First-principles data

Zn$_{3}$InAlSe$_{6}$ [R3] by GGA-PBEsol → transverse elastic wave velocity in the polycrystal 2.112 km/s, Debye characteristic temperature from elastic data 242.2 K
In2Sc3AlN6 [Pm] by GGA-PBEsol → transverse elastic wave velocity in the polycrystal 4.623 km/s, Debye characteristic temperature from elastic data 682.4 K
Ta$_{4}$ZrFe$_{5}$ [P4/mmm], external pressure of 6 GPa by GGA-PBEsol → transverse elastic wave velocity in the polycrystal 2.368 km/s, Debye characteristic temperature from elastic data 330.9 K
MnCu$_{14}$Ge [P4/mmm] by GGA-PBEsol → transverse elastic wave velocity in the polycrystal 2.358 km/s, Debye characteristic temperature from elastic data 348.1 K
Fe$_{7}$Co [I4/mmm] by r²SCAN → transverse elastic wave velocity in the polycrystal 3.040 km/s, Debye characteristic temperature from elastic data 447.9 K
Rh$_{6}$SnPb [Cm] by PET-OMAD-S (machine-learned potential) → transverse elastic wave velocity in the polycrystal 2.607 km/s, Debye characteristic temperature from elastic data 351.8 K
Ti$_{2}$PtSiGe [I4/m] by PET-OMat-S (machine-learned potential) → transverse elastic wave velocity in the polycrystal 3.129 km/s, Debye characteristic temperature from elastic data 416.3 K
Ca3HgO [Pm-3m] by DFT-LDA (remark: doubtful) → transverse elastic wave velocity in the polycrystal 2.595 km/s, Debye characteristic temperature from elastic data 310.0 K
Li3AgI4 [Pc] by MACE-MPA-0 (machine-learned potential) → transverse elastic wave velocity in the polycrystal 1.076 km/s, Debye characteristic temperature from elastic data 110.8 K
ordered K$_{2}$Cd$_{0.5}$Zn$_{0.5}$Sn [Cm] by PET-OMAD-S (machine-learned potential) → transverse elastic wave velocity in the polycrystal 1.479 km/s, Debye characteristic temperature from elastic data 149.3 K
ordered Zr$_{0.5}$Ti$_{0.5}$Co [P4$_{2}$/mmc] by EAM (force field) → transverse elastic wave velocity in the polycrystal 2.372 km/s, Debye characteristic temperature from elastic data 322.2 K
TaNb$_{2}$W$_{5}$ [Cmcm] by PET-MAD-S 1.6 (machine-learned potential) → transverse elastic wave velocity in the polycrystal 2.278 km/s, Debye characteristic temperature from elastic data 296.8 K
SrEu$_{3}$Mg$_{4}$ [P4/mmm] by HSE → transverse elastic wave velocity in the polycrystal 1.918 km/s, Debye characteristic temperature from elastic data 191.9 K
ordered Zn$_{0.75}$Hg$_{0.25}$S$_{0.75}$Se$_{0.25}$ [Amm2] by GGA-PBEsol → transverse elastic wave velocity in the polycrystal 2.188 km/s, Debye characteristic temperature from elastic data 262.9 K
Th$_{2}$NAsO [Cm] by MACE-MPA-0+D3(BJ) (machine-learned potential) → transverse elastic wave velocity in the polycrystal 2.603 km/s, Debye characteristic temperature from elastic data 320.8 K
Ti$_{2}$TaMo$_{5}$ [P4$_{2}$/mmc] by EAM (force field) → transverse elastic wave velocity in the polycrystal 3.129 km/s, Debye characteristic temperature from elastic data 411.1 K